DFT results

Compound; Symmetry; Case; Method; Formation energy per atom [eV/atom]
CoIrLiSi; R-3m, No. 166; 2/2 superlattice; r2SCAN; -0.51
Y3PdZn2; P4/mmm; -; PET-OMat-S (machine-learned potential); -0.56